First-principles data

## Rh$_{3}$As$_{2}$ in P2$_{1}$/m
DFT-r2SCAN results
NN Rh–As separation: 2.35 Å